DD-RSH-CAM run on HfO2 in Pca21, B on O's site, on the 4a site with 3 Hf + 1 O neighbours at a mean 2.21 Å finished: nearest-neighbour B–O distance, charge state +1 = 1.52 Å, magnitude of the B displacement from its lattice site for defect charge +1 = 1.23 Å, nearest-neighbour B–O distance, charge state 0 = 1.52 Å, magnitude of the B displacement from its lattice site for defect charge 0 = 0.96 Å, nearest-neighbour B–O distance, charge state -1 = 1.59 Å, magnitude of the B displacement from its lattice site for defect charge -1 = 1.02 Å
DFT (r2SCAN) run on ordered Hf₀.₅Zr₀.₅O₂ in No. 4, point defect B_{Hf}, an ordered alloy finished: nearest-neighbour B–O distance, charge state +3 = 1.41 Å, magnitude of the B displacement from its lattice site for defect charge +3 = 1.12 Å, nearest-neighbour B–O distance, charge state +2 = 1.44 Å, magnitude of the B displacement from its lattice site for defect charge +2 = 1.10 Å